Computed values

| Compound | Space group | System | Functional | Total magnetic moment per atom [μB/atom] |
|---|---|---|---|---|
| MnIr₂Au | Pmm2 | lattice fixed to that of MnCo₂Au | LDA (VWN) | 0.79 |
| RuFe₂Ni | P4/mmm | under uniaxial strain of +1% in the [001] direction | RPBE | 1.34 |